DFT results

Sc₅IrZn₄ (P4/mmm) by DFT (PBEsol) → formation energy from the elements -0.51 eV/atom
Hf2SSe3 (P21/m) by HSE06+D3(BJ) (remark: doubtful: it includes the strain energy of another functional's geometry) → formation energy from the elements -1.61 eV/atom